DFT results

crystal & symmetry & case & functional & remark & result \\
\hline
monoclinic Ga$_{3}$In$_{3}$P$_{4}$Sb$_{2}$ & Cm & - & PBEsol & - & formation energy -0.2 eV/atom \\
HfMoN2 & Pnma & (100) surface, 10.9 Å film & r²SCAN & - & work function φ 4.4 eV \\
tetragonal SnCu$_{2}$MgSe$_{4}$ & P$\bar{4}$2m & I$_{\mathrm{Se}}$ center, 1 in 16 & optPBE-vdW & doubtful: the average over energy may be far from the value at the Fermi level itself, and can even change the other way & DOS near E$_{F}$ (about ±0.4 eV) 0.143 states/eV per atom \\
La5Ir2Zn5 & C2/m & (100) surface, 5.7 Å film & r²SCAN & - & DOS near E$_{F}$ (about ±0.2 eV) 0.689 states/eV per atom \\
A15 AlNb$_{3}$ & - & Be$_{\mathrm{Al}}$ center, 1 in 8 & HSE06 & - & DOS near E$_{F}$ (about ±0.4 eV) 0.864 states/eV per atom \\
Al7As4Sb3 & Imm2 & neutral Al vacancy (site 1 of 4), 28-atom cell, from the pure elements & HSE06 & doubtful: it includes the strain energy of another functional's geometry & defect formation energy 4.2 eV \\
orthorhombic AgRb$_{2}$Br$_{3}$Cl & Amm2 & Se$_{\mathrm{Cl}}$ center, 12.5% Se & LDA & - & DOS near E$_{F}$ (about ±0.4 eV) 0.250 states/eV per atom \\
Ba2HgPSb & P21/m & (010) surface, 11.7 Å film & HSE06 & - & EA 2.9 eV \\
In$_{2}$Te$_{3}$ & - & two-dimensional (2D) nanosheet & PBEsol & - & cell parameter a 4.243 Å; b-axis lattice constant 4.255 Å; vertical height h between the lowest and highest atoms 7.061 Å \\
eta-Ni$_{3}$Ti(0001) & - & 14.4 Å film & r²SCAN & - & surface energy σ 2.4 J/m2 \\
monoclinic Zn$_{2}$SrK$_{2}$S$_{4}$ & C2/m & Sb$_{\mathrm{S}}$ center (3-fold site), 1 in 24 & r2SCAN+D3(BJ) & doubtful: it includes the strain energy of another functional's geometry & energy of substitution 3.0 eV \\
CsScCdBr6 & P312 & Se substituting for Br, 1 in 18 & HISS & doubtful & theoretical maximum bandgap in the neighbourhood of the Fermi energy 2.313 eV \\